Simulation summary

| Formula | Space group | System | Theory | Remark | ΔEf [eV/atom] |
|---|---|---|---|---|---|
| Sr2Se3 | P-1 | - | LDA | - | -1.6 |
| PtCs2Sb2 | Cmcm | - | MACE-MPA-0 (machine-learned potential) | - | -0.5 |
| RhNiAl | Fmmm | - | r2SCAN | doubtful: it includes the strain energy of another functional's geometry | -0.3 |
| AgNi | Pmma | - | rSCAN | doubtful: it includes the strain energy of another functional's geometry | 0.3 |
| W2InCuO8 | C2/c | - | PBEsol | - | -1.9 |
| Ga3Ir3NbTa2 | Amm2 | Amm2 atomic arrangement with 67% mixed pairs | r2SCAN | - | -0.6 |
| Pd4FeV | Cmmm | - | PBEsol | doubtful | -0.2 |
| Hf2GeAs3 | P-4m2 | - | HSE06 | - | -0.8 |